Simulation summary

compound	symmetry	system	method	remark	result
hexagonal YN	P63/mmc, no. 194	temperature: 300, mass of: N, mass: 28.0	Boltzmann equation in the hybrid HSE06, with N's mass set to 28	-	mean lattice thermal conductivity at 300 K by the Boltzmann equation in HSE06, with one element's mass changed 38.42 W/(m K); lattice thermal conductivity in its best direction at 300 K by the Boltzmann equation in HSE06, with one element's mass changed 61.10 W/(m K); lattice thermal conductivity in its worst direction at 300 K by the Boltzmann equation in HSE06, with one element's mass changed 27.08 W/(m K); ratio of the best direction's lattice thermal conductivity to the worst's at 300 K by the Boltzmann equation in HSE06, with one element's mass changed 2.26; mean lattice thermal conductivity with one isotope of each element at 300 K by the Boltzmann equation in HSE06, with one element's mass changed 38.43 W/(m K); mean width of the phonons, as a share of their frequency, at 300 K by the Boltzmann equation in HSE06, with one element's mass changed 1.04 %
monoclinic Hf2Ta2O9	P2/m, no. 10	temperature: 300, grain: 20, mass of: Hf, mass: 118.7	Boltzmann equation in the hybrid HSE06, with Hf's mass set to 118.7	-	mean lattice thermal conductivity at 300 K by the Boltzmann equation in HSE06, with one element's mass changed 11.13 W/(m K); lattice thermal conductivity in its best direction at 300 K by the Boltzmann equation in HSE06, with one element's mass changed 15.08 W/(m K); lattice thermal conductivity in its worst direction at 300 K by the Boltzmann equation in HSE06, with one element's mass changed 5.26 W/(m K); ratio of the best direction's lattice thermal conductivity to the worst's at 300 K by the Boltzmann equation in HSE06, with one element's mass changed 2.87; mean lattice thermal conductivity with one isotope of each element at 300 K by the Boltzmann equation in HSE06, with one element's mass changed 11.15 W/(m K); mean width of the phonons, as a share of their frequency, at 300 K by the Boltzmann equation in HSE06, with one element's mass changed 1.90 %
GeB2Te	I-42d	temperature: 300, mass of: B, mass: 28.0	Boltzmann equation in the hybrid HSE06, with B's mass set to 28	-	mean lattice thermal conductivity at 300 K by the Boltzmann equation in HSE06, with one element's mass changed 67.51 W/(m K); lattice thermal conductivity in its best direction at 300 K by the Boltzmann equation in HSE06, with one element's mass changed 68.24 W/(m K); lattice thermal conductivity in its worst direction at 300 K by the Boltzmann equation in HSE06, with one element's mass changed 66.06 W/(m K); ratio of the best direction's lattice thermal conductivity to the worst's at 300 K by the Boltzmann equation in HSE06, with one element's mass changed 1.03; mean lattice thermal conductivity with one isotope of each element at 300 K by the Boltzmann equation in HSE06, with one element's mass changed 80.34 W/(m K); mean width of the phonons, as a share of their frequency, at 300 K by the Boltzmann equation in HSE06, with one element's mass changed 0.24 %
tetragonal GaAsO4	I41md, no. 109	temperature: 300, mass of: As, mass: 121.8	Boltzmann equation in the hybrid HSE06, with As's mass set to 121.8	-	mean lattice thermal conductivity at 300 K by the Boltzmann equation in HSE06, with one element's mass changed 12.66 W/(m K); lattice thermal conductivity in its best direction at 300 K by the Boltzmann equation in HSE06, with one element's mass changed 17.09 W/(m K); lattice thermal conductivity in its worst direction at 300 K by the Boltzmann equation in HSE06, with one element's mass changed 10.44 W/(m K); ratio of the best direction's lattice thermal conductivity to the worst's at 300 K by the Boltzmann equation in HSE06, with one element's mass changed 1.64; mean lattice thermal conductivity with one isotope of each element at 300 K by the Boltzmann equation in HSE06, with one element's mass changed 12.73 W/(m K); mean width of the phonons, as a share of their frequency, at 300 K by the Boltzmann equation in HSE06, with one element's mass changed 1.53 %
delafossite CuRhO2	R-3m	temperature: 300, mass of: O, mass: 64.0	Boltzmann equation in the hybrid HSE06, with O's mass set to 64	-	mean lattice thermal conductivity at 300 K by the Boltzmann equation in HSE06, with one element's mass changed 52.58 W/(m K); lattice thermal conductivity in its best direction at 300 K by the Boltzmann equation in HSE06, with one element's mass changed 55.23 W/(m K); lattice thermal conductivity in its worst direction at 300 K by the Boltzmann equation in HSE06, with one element's mass changed 47.30 W/(m K); ratio of the best direction's lattice thermal conductivity to the worst's at 300 K by the Boltzmann equation in HSE06, with one element's mass changed 1.17; mean lattice thermal conductivity with one isotope of each element at 300 K by the Boltzmann equation in HSE06, with one element's mass changed 53.53 W/(m K); mean width of the phonons, as a share of their frequency, at 300 K by the Boltzmann equation in HSE06, with one element's mass changed 0.40 %
monoclinic Pt2SnO6	C2/m, no. 12	temperature: 300, mass of: Pt, mass: 55.0	Boltzmann equation in the hybrid HSE06, with Pt's mass set to 55	-	mean lattice thermal conductivity at 300 K by the Boltzmann equation in HSE06, with one element's mass changed 54.37 W/(m K); lattice thermal conductivity in its best direction at 300 K by the Boltzmann equation in HSE06, with one element's mass changed 97.87 W/(m K); lattice thermal conductivity in its worst direction at 300 K by the Boltzmann equation in HSE06, with one element's mass changed 22.50 W/(m K); ratio of the best direction's lattice thermal conductivity to the worst's at 300 K by the Boltzmann equation in HSE06, with one element's mass changed 4.35; mean lattice thermal conductivity with one isotope of each element at 300 K by the Boltzmann equation in HSE06, with one element's mass changed 55.94 W/(m K); mean width of the phonons, as a share of their frequency, at 300 K by the Boltzmann equation in HSE06, with one element's mass changed 0.40 %
tetragonal TaBO4	I41/amd, no. 141	temperature: 300, mass of: Ta, mass: 92.9	Boltzmann equation in the hybrid HSE06, with Ta's mass set to 92.9	-	mean lattice thermal conductivity at 300 K by the Boltzmann equation in HSE06, with one element's mass changed 49.97 W/(m K); lattice thermal conductivity in its best direction at 300 K by the Boltzmann equation in HSE06, with one element's mass changed 59.42 W/(m K); lattice thermal conductivity in its worst direction at 300 K by the Boltzmann equation in HSE06, with one element's mass changed 45.24 W/(m K); ratio of the best direction's lattice thermal conductivity to the worst's at 300 K by the Boltzmann equation in HSE06, with one element's mass changed 1.31; mean lattice thermal conductivity with one isotope of each element at 300 K by the Boltzmann equation in HSE06, with one element's mass changed 50.20 W/(m K); mean width of the phonons, as a share of their frequency, at 300 K by the Boltzmann equation in HSE06, with one element's mass changed 0.57 %
cubic perovskite BaSnO3	-	temperature: 300, grain: 20, mass of: O, mass: 4.0	Boltzmann equation in the hybrid HSE06, with O's mass set to 4	-	mean lattice thermal conductivity at 300 K by the Boltzmann equation in HSE06, with one element's mass changed 12.82 W/(m K); lattice thermal conductivity in its best direction at 300 K by the Boltzmann equation in HSE06, with one element's mass changed 12.82 W/(m K); lattice thermal conductivity in its worst direction at 300 K by the Boltzmann equation in HSE06, with one element's mass changed 12.82 W/(m K); ratio of the best direction's lattice thermal conductivity to the worst's at 300 K by the Boltzmann equation in HSE06, with one element's mass changed 1.00; mean lattice thermal conductivity with one isotope of each element at 300 K by the Boltzmann equation in HSE06, with one element's mass changed 13.29 W/(m K); mean width of the phonons, as a share of their frequency, at 300 K by the Boltzmann equation in HSE06, with one element's mass changed 2.22 %
LaPdBi	F-43m	temperature: 300, mass of: Pd, mass: 195.0	Boltzmann equation in the hybrid HSE06, with Pd's mass set to 195	-	mean lattice thermal conductivity at 300 K by the Boltzmann equation in HSE06, with one element's mass changed 2.61 W/(m K); lattice thermal conductivity in its best direction at 300 K by the Boltzmann equation in HSE06, with one element's mass changed 2.61 W/(m K); lattice thermal conductivity in its worst direction at 300 K by the Boltzmann equation in HSE06, with one element's mass changed 2.61 W/(m K); ratio of the best direction's lattice thermal conductivity to the worst's at 300 K by the Boltzmann equation in HSE06, with one element's mass changed 1.00; mean lattice thermal conductivity with one isotope of each element at 300 K by the Boltzmann equation in HSE06, with one element's mass changed 2.65 W/(m K); mean width of the phonons, as a share of their frequency, at 300 K by the Boltzmann equation in HSE06, with one element's mass changed 1.08 %
rhombohedral CoSc(BO3)2	R-3, no. 148	temperature: 300, mass of: Co, mass: 27.0	Boltzmann equation in the hybrid HSE06, with Co's mass set to 27	-	mean lattice thermal conductivity at 300 K by the Boltzmann equation in HSE06, with one element's mass changed 27.21 W/(m K); lattice thermal conductivity in its best direction at 300 K by the Boltzmann equation in HSE06, with one element's mass changed 29.54 W/(m K); lattice thermal conductivity in its worst direction at 300 K by the Boltzmann equation in HSE06, with one element's mass changed 22.56 W/(m K); ratio of the best direction's lattice thermal conductivity to the worst's at 300 K by the Boltzmann equation in HSE06, with one element's mass changed 1.31; mean lattice thermal conductivity with one isotope of each element at 300 K by the Boltzmann equation in HSE06, with one element's mass changed 27.40 W/(m K); mean width of the phonons, as a share of their frequency, at 300 K by the Boltzmann equation in HSE06, with one element's mass changed 0.70 %
rhombohedral RaSnF6	R-3, no. 148	temperature: 300, mass of: Ra, mass: 137.3	Boltzmann equation in the hybrid HSE06, with Ra's mass set to 137.3	-	mean lattice thermal conductivity at 300 K by the Boltzmann equation in HSE06, with one element's mass changed 1.22 W/(m K); lattice thermal conductivity in its best direction at 300 K by the Boltzmann equation in HSE06, with one element's mass changed 1.38 W/(m K); lattice thermal conductivity in its worst direction at 300 K by the Boltzmann equation in HSE06, with one element's mass changed 1.14 W/(m K); ratio of the best direction's lattice thermal conductivity to the worst's at 300 K by the Boltzmann equation in HSE06, with one element's mass changed 1.21; mean lattice thermal conductivity with one isotope of each element at 300 K by the Boltzmann equation in HSE06, with one element's mass changed 1.22 W/(m K); mean width of the phonons, as a share of their frequency, at 300 K by the Boltzmann equation in HSE06, with one element's mass changed 6.38 %
chalcopyrite ZnGeN2	-	temperature: 300, mass of: N, mass: 3.0	Boltzmann equation in the hybrid HSE06, with N's mass set to 3	-	mean lattice thermal conductivity at 300 K by the Boltzmann equation in HSE06, with one element's mass changed 80.56 W/(m K); lattice thermal conductivity in its best direction at 300 K by the Boltzmann equation in HSE06, with one element's mass changed 88.99 W/(m K); lattice thermal conductivity in its worst direction at 300 K by the Boltzmann equation in HSE06, with one element's mass changed 76.34 W/(m K); ratio of the best direction's lattice thermal conductivity to the worst's at 300 K by the Boltzmann equation in HSE06, with one element's mass changed 1.17; mean lattice thermal conductivity with one isotope of each element at 300 K by the Boltzmann equation in HSE06, with one element's mass changed 99.01 W/(m K); mean width of the phonons, as a share of their frequency, at 300 K by the Boltzmann equation in HSE06, with one element's mass changed 0.33 %
rhombohedral ScCr(BO3)2	R-3, no. 148	temperature: 300, mass of: Sc, mass: 96.0	Boltzmann equation in the hybrid HSE06, with Sc's mass set to 96	without scattering by spins	mean lattice thermal conductivity at 300 K by the Boltzmann equation in HSE06, with one element's mass changed 17.46 W/(m K); lattice thermal conductivity in its best direction at 300 K by the Boltzmann equation in HSE06, with one element's mass changed 18.83 W/(m K); lattice thermal conductivity in its worst direction at 300 K by the Boltzmann equation in HSE06, with one element's mass changed 14.72 W/(m K); ratio of the best direction's lattice thermal conductivity to the worst's at 300 K by the Boltzmann equation in HSE06, with one element's mass changed 1.28; mean lattice thermal conductivity with one isotope of each element at 300 K by the Boltzmann equation in HSE06, with one element's mass changed 17.64 W/(m K); lattice thermal conductivity along a at 300 K by the Boltzmann equation in HSE06, with one element's mass changed 18.83 W/(m K)
trigonal InAlF6	P312, no. 149	temperature: 300, mass of: In, mass: 45.0	Boltzmann equation in the hybrid HSE06, with In's mass set to 45	-	mean lattice thermal conductivity at 300 K by the Boltzmann equation in HSE06, with one element's mass changed 10.64 W/(m K); lattice thermal conductivity in its best direction at 300 K by the Boltzmann equation in HSE06, with one element's mass changed 14.59 W/(m K); lattice thermal conductivity in its worst direction at 300 K by the Boltzmann equation in HSE06, with one element's mass changed 8.67 W/(m K); ratio of the best direction's lattice thermal conductivity to the worst's at 300 K by the Boltzmann equation in HSE06, with one element's mass changed 1.68; mean lattice thermal conductivity with one isotope of each element at 300 K by the Boltzmann equation in HSE06, with one element's mass changed 10.64 W/(m K); mean width of the phonons, as a share of their frequency, at 300 K by the Boltzmann equation in HSE06, with one element's mass changed 1.61 %
orthorhombic CuPdO2	Pmna, no. 53	temperature: 300, mass of: Pd, mass: 63.5	Boltzmann equation in the hybrid HSE06, with Pd's mass set to 63.5	without scattering by spins	mean lattice thermal conductivity at 300 K by the Boltzmann equation in HSE06, with one element's mass changed 66.09 W/(m K); lattice thermal conductivity in its best direction at 300 K by the Boltzmann equation in HSE06, with one element's mass changed 69.85 W/(m K); lattice thermal conductivity in its worst direction at 300 K by the Boltzmann equation in HSE06, with one element's mass changed 60.20 W/(m K); ratio of the best direction's lattice thermal conductivity to the worst's at 300 K by the Boltzmann equation in HSE06, with one element's mass changed 1.16; mean lattice thermal conductivity with one isotope of each element at 300 K by the Boltzmann equation in HSE06, with one element's mass changed 69.12 W/(m K); lattice thermal conductivity along a at 300 K by the Boltzmann equation in HSE06, with one element's mass changed 60.20 W/(m K)
Pt2TiO6	P21212	temperature: 300, mass of: Pt, mass: 47.9	Boltzmann equation in the hybrid HSE06, with Pt's mass set to 47.9	-	mean lattice thermal conductivity at 300 K by the Boltzmann equation in HSE06, with one element's mass changed 8.09 W/(m K); lattice thermal conductivity in its best direction at 300 K by the Boltzmann equation in HSE06, with one element's mass changed 9.03 W/(m K); lattice thermal conductivity in its worst direction at 300 K by the Boltzmann equation in HSE06, with one element's mass changed 7.42 W/(m K); ratio of the best direction's lattice thermal conductivity to the worst's at 300 K by the Boltzmann equation in HSE06, with one element's mass changed 1.22; mean lattice thermal conductivity with one isotope of each element at 300 K by the Boltzmann equation in HSE06, with one element's mass changed 8.13 W/(m K); mean width of the phonons, as a share of their frequency, at 300 K by the Boltzmann equation in HSE06, with one element's mass changed 2.06 %